[DFT (PBE)] CuSbOS (space group R3m), at a pressure of 8 GPa: calculated smallest direct gap = 1.612 eV
[DFT (PBE)] SnSi2Ge3 (space group C222), biaxially strained by -2% in the (001) plane: calculated band gap = 0.19 eV
[GW (G₀W₀@PBEsol)] TiSiC2 (space group P3m1): calculated band gap = 1.67 eV
[DFT (PBEsol)] Y2Sc5GaN8 (space group C222) (remark: doubtful: the gap is so narrow that the bands may be inverted): hole mass (harmonic mean over directions) = 0.323 m_e
[DFT (PBEsol)] CrAlF5 (space group Immm), on the lattice of CrGaF5: largest spin moment on one atom = 3.512 μB
[DFT (PBE)] Sc2AlP3 (space group Immm): density of states within about 0.2 eV of the Fermi level = 0.131 states/eV per atom
[r2SCANh] MgScTe2I (space group I-4m2): calculated band gap = 1.78 eV
[DFT (PBEsol)] 39R-SiC (space group R3m), +0.75% uniaxial strain along [0001]: mean electron mass = 0.48 m_e; vs experimental value: unstrained SiC (phase not stated): electron mass = 0.6 m_e
[DFT (r2SCAN)] In3GaSe3S, sheet, strained -0.75% along both in-plane axes (remark: doubtful): ionization energy = 6.33 eV
[r2SCAN+rVV10] CdSn2ZnO4 (space group Imm2), at 3 GPa (remark: doubtful): hole mass (harmonic mean over directions) = 0.440 m_e
[DFT (PBEsol)] Hf2TiO6 (space group P-3m1): energy of formation = -3.27 eV/atom
[DFT (PBEsol)] ZrMoTi2O8 (space group C222): net moment = 0.16 μB/atom